Computed values

| compound | symmetry | case | theory | remark | result |
|---|---|---|---|---|---|
| bare Ta(110) surface | - | surface Ta atom (bonded to 10 Ta, and to F and Mo of the adsorbate; 0.1 Å above the adsorbate-free surface's top heavy atom; one of 2 alike) beside reacted MoF6 (split into F4Mo (on Ta) and 2 × F (on Ta)), coverage 0.81 per nm² | r²SCAN on r²SCAN+rVV10 geometries | other products may be lower | Bader charge of Ta (ground state) 0.34 e; Bader charge of Ta (with the core hole, counting its charge) -0.40 e; range of the initial-state Ta 4f7/2 shifts over the like atoms (highest less lowest) 0.10 eV |
| zinc-blende GaSb | F-43m | Cl on Sb's site, charge +2, no free-carrier scattering | r²SCAN + T-matrix and Boltzmann transport | this method missed its lab check on dopants that give free carriers; the defect's scattering is probably a little low; rough, as an atom is too loosely held to be harmonic | threshold defect concentration (lowering the lattice thermal conductivity at 300 K by 10%) 5e+17 cm⁻³; threshold defect concentration (lowering the lattice thermal conductivity at 300 K by 50%) 1.5e+19 cm⁻³ |
| S diffusion along the coherent interface of Ir(111) with Ru(0001) | - | matched at 1:1 surface cells, rotated by 0°, Ru strained by 0.5% and 0.5% | RPBE | the same calculation in r2SCAN missed its lab check; an idealized interface | migration barrier of the pair of substitutional S and a vacancy on Ir sites (along [-101]) 1.75 eV; migration barrier of the pair of substitutional S and a vacancy on Ir sites (along [1-21]) 1.75 eV; migration barrier of the S interstitial or interstitialcy (along [-101]) 0.93 eV; migration barrier of the S interstitial or interstitialcy (along [1-21]) 0.93 eV |
| product complex (PC) for the ligand exchange GaF3(g) + SnCl4(g) → GaClF2(g) + SnCl3F(g) | - | singlet | ωB97X-D3(BJ) | - | Ga-F distance (bond that the reaction breaks) 1.92 Å; Ga-F Mayer bond order (bond that the reaction breaks) 0.50; Sn-Cl distance (bond that the reaction breaks) 4.61 Å; Sn-Cl Mayer bond order (bond that the reaction breaks) 0.00; Ga-Cl distance (bond that the reaction forms) 2.10 Å; Ga-Cl Mayer bond order (bond that the reaction forms) 1.22 |
| cleavage of the Sc–N bond by aqueous HF2⁻ in the ScF2(H2O)-NHSc(OH)2(H2O) cluster model of ScN | - | 3 further explicit waters, etchant at 1 mol/L, a path on which the metal first binds the new group | ωB97M-V/SMD//B3LYP-D4 | this method missed its lab check; includes the metal's uptake of water; the metal may hold too few waters; forms with a further bridge, which can be much lower, were left out | electronic energy of the reactant complex relative to the separated reactants -174.2 kJ/mol; electronic energy of the first transition state relative to the separated reactants (Sc-F forms) -157.2 kJ/mol; electronic energy of the first intermediate relative to the separated reactants (with the bond whole and a new group other than water on the metal) -214.6 kJ/mol; electronic energy of the second transition state relative to the separated reactants (Sc-F forms) -187.7 kJ/mol; electronic energy of the second intermediate relative to the separated reactants (with the bond whole and a new group other than water on the metal) -233.9 kJ/mol; electronic energy of the third transition state relative to the separated reactants (Sc-N breaks and H transfer) -185.0 kJ/mol |
| gallium zinc oxide (amorphous, 5 Ga per 1 Zn) | - | Ga atom (bonded to 5 O; to 4 O without the defect; 3.65 Å from the defect) at interstitial H (charge -1; as H on metal; nearest metals Ga at 1.5 Å, Zn at 2.0 Å, Ga at 3.0 Å, Ga at 3.3 Å and Ga at 3.3 Å) | HSE06 on r²SCAN geometries | such values missed their lab check; a learned potential made the glass; usually not the lowest form at this charge; includes a lasting rearrangement of the glass | quadrupole coupling C_Q of ⁷¹Ga 26.4 MHz |
| reactant complex of the gas-phase insertion Mo((CH3)3CN)2Cl2 + SiCl2 → Mo((CH3)3CN)2(SiCl3)Cl | - | singlet | PBE0-D3(BJ)//ωB97X-D3(BJ) | not checked against measurements | enthalpy at 298 K relative to the separated reactants -50.2 kJ/mol |
| reaction Rh(acac)(CO)2* + H* → Rh(CO)2* + Hacac* on Rh(100) | - | Hacac: acetylacetone (enol), acac: acetylacetonate | harmonic transition-state theory on rev-vdW-DF2 | this method missed its lab check on barriers; DFT didn't follow the whole path | log10 of the forward rate constant in s⁻¹ (200 °C, per site at unit coverages) -1.8; log10 of the forward rate constant in s⁻¹ (300 °C, per site at unit coverages) 1.0; log10 of the forward rate constant in s⁻¹ (400 °C, per site at unit coverages) 2.9; log10 of the backward rate constant in s⁻¹ (300 °C, per site at unit coverages) 2.9 |
| amorphous Ta4N5 with one Ta atom replaced by B | - | mean over sites | RPBE on r²SCAN geometries | not checked against measurements; a learned potential made the glass; some hops differ from the host atom's; only 1 site gave a value; sites were chosen for an easy hop of the host's atom | binding energy to a neighbouring Ta vacancy (positive if they attract) 0.16 eV; activation energy of the vacancy hop relative to Ta's own (barrier difference less binding) -0.28 eV |
| hydroxylated anatase TiO2(001), with 4.7 terminal OH per nm² | - | Cl atom (bonded to Si, and to Ti of the surface; accepting an H bond from O; one of 2 alike) of intact adsorbed Si(nPr)Cl3, coverage 0.78 per nm² | HSE06 ΔSCF on r²SCAN+rVV10 geometries | not checked against measurements; the real surface's full reconstruction is left out | core-level Cl 2p3/2 binding-energy shift (relative to Cl bonded to Si in gaseous Si(nPr)Cl3) -1.64 eV |
| cubic NiAl | Pm-3m | under a constant hydrostatic pressure of 4 GPa, in shear on (110) along [001], other stresses relaxed, stress and strain counted from the hydrostatic state | DFT-r2SCAN | past the first instability in r2SCAN | lowest phonon frequency (over a small supercell's wavevectors without the translations, negative if imaginary, at 21% shear strain) -1.66 THz |
| interstitial O near the interface of SiO2 on 4H-SiC(11-20) | - | 7.4 Å into the 4H-SiC from interface 2, bonded to 1 C + 2 Si at charge +2, bonded to 4 Si at charge -2 | DFT-HSE06 | one site in one model; its depth differs with its charge; this method missed its lab check | effective correlation energy U (charge -1) -1.90 eV |
| 3.0×10²¹ cm⁻³ Cd-doped SiC (polytype 4H, P63mc, Si-site dopant fraction 6.25%) | - | periodic array of neutral dopants, site beside 4 C (hexagonal), at the undoped r2SCAN lattice, site symmetry 3m, no spin-orbit coupling | DFT-r2SCAN | not checked against measurements | theoretical band gap of the undoped host 2.605 eV |
| amorphous In-Ga-Zn-O (In:Ga:Zn = 4:1:1) | - | O atom (bonded to 2 In, 1 Ga and 1 Zn at 1.89 to 2.36 Å), defect-free, quenched sample 6 | LAK on r²SCAN geometries | such values missed their lab check; a learned potential made the glass | quadrupole coupling C_Q of ¹⁷O 2.24 MHz |
| monoclinic HfO2 | P21/c | interstitial Ni, net spin 0 μB at charge +2 and 1 μB at charge +1 | HISS + one-dimensional multiphonon theory with HSE06 coupling | a lower electronic state was found; the host also self-traps holes; such values missed their lab check badly, and real capture can be far faster | direct multiphonon capture cross-section at 300 K (hole capture at charge +1) 1.5e-23 cm² |
| gallium zinc oxide (amorphous, 2 Ga per 1 Zn) | - | Ga atom (bonded to 5 O; 3.31 Å from the defect) at an O vacancy holding one H (charge -1; as H on metal; the missing O was bonded to 3 Ga; nearest metals Ga at 1.7 Å, Ga at 1.8 Å, Ga at 2.2 Å, Zn at 2.9 Å and Ga at 3.1 Å) | LAK on r²SCAN geometries | such values missed their lab check; a learned potential made the glass; metals trap two of the electrons | quadrupole coupling C_Q of ⁷¹Ga 10.3 MHz |